tetragonal RaAl3Si (No. 129) | r²SCAN | shear modulus 37 GPa | Young's modulus 90 GPa